DFT results

Q: What does r2SCAN give for an O atom (neighbours In at 2.03 Å (which has 4 O), In at 2.04 Å (4 O), In at 2.12 Å (6 O); 1.82 Å from the defect) at an O vacancy (charge +2; the missing O was bonded to 3 In and 1 Ga; nearest metals In at 2.3 Å, Ga at 2.4 Å, In at 2.5 Å, In at 3.2 Å and Ga at 3.5 Å) in amorphous In-Ga mixed oxide with a molar In-to-Ga ratio of 2:1 (remark: not checked against measurements; a learned potential made the glass; without the cell's charged background, about 0.2 eV higher per unit of positive charge; with the core hole its sign may differ)?
A: The O 1s binding energy shift in the initial-state approximation, relative to the O mean in the pristine film is 0.66 eV and the initial-state contribution to the O 1s binding energy shift, referenced to the same atom with no defect present is 0.77 eV.

Q: What does r2SCAN give for an O atom (bonded to 2 Ga and 2 Zn; 3.03 Å from the defect) at an O vacancy (charge +2; the missing O was bonded to 1 Ga and 2 Zn; nearest metals Zn at 2.5 Å, Zn at 2.5 Å, Ga at 2.8 Å, Ga at 3.1 Å and Ga at 3.4 Å) in amorphous Ga-Zn mixed oxide with a molar Ga-to-Zn ratio of 1:1 (remark: not checked against measurements; a learned potential made the glass; includes a lasting rearrangement of the glass; without the cell's charged background, about 0.2 eV higher per unit of positive charge; with the core hole its sign may differ)?
A: The O 1s binding energy shift in the initial-state approximation, relative to the O mean in the pristine film is 0.62 eV and the initial-state contribution to the O 1s binding energy shift, referenced to the same atom with no defect present is -0.01 eV.